Calculated properties

* V$_{8}$Au(101) (No. 139), 11.6 Å thick: PET-OMat-S (machine-learned potential) surface energy per unit area 2.4 J/m^2
* Co$_{2}$Pt$_{2}$Ni$_{3}$ (No. 160): EAM (force field) bulk modulus B 184 GPa
* Al$_{3}$B$_{2}$As$_{5}$(100) (No. 119), 3.7 Å thick: HISS calculated lowest direct bandgap 2.443 eV
* Ba$_{2}$IrAgN (No. 123), neutral Ir monovacancy (V$_{\mathrm{Ir}}$), periodic cell with 30 atoms: r²SCAN average outward displacement of the defect's nearest neighbors 0.142 angstrom, maximum change in position of a host atom 0.142 angstrom
* Mg$_{3}$ScNi$_{4}$(110) (No. 123), 4.4 Å thick: r²SCAN surface energy per unit area 1.3 J/m^2
* Sn$_{2}$PtS$_{6}$ (No. 12), sheet, 1-layer-thick film: HSE06+D3 energy of cleavage 0.2 J/m^2
* CsRbS2 (Imm2), neutral Cs vacancy, 32-atom cell, from the pure elements: MACE-MPA-0 (machine-learned potential) E$_{form}$ 1.9 eV
* Sc$_{6}$SiS$_{5}$ (No. 12), Si-site In (In$_{\mathrm{Si}}$), 1-in-4 replacement: HSE average DOS within approximately ±0.4 eV of the Fermi level 0.353 states/eV per atom
* NbNi$_{3}$ (No. 194): HSE calculated E$_{gap}$ 0.0 eV
* In3Al2PAs4 (Imm2), (100) surface, 4.1 Å film: HSE calculated E$_{gap}$ 2.3 eV
* SnSb$_{2}$Te$_{4}$ (No. 166), Sb-site Ir (Ir$_{\mathrm{Sb}}$), 1-in-8 replacement: DFT-LDA (remark: doubtful: it includes the strain energy of another functional's geometry) substitution energy 0.5 eV
* VNb$_{2}$TaC$_{4}$ (No. 123), Nb-site Hf (Hf$_{\mathrm{Nb}}$), 1-in-8 replacement: r2SCAN+SOC (remark: doubtful) substitution energy -0.8 eV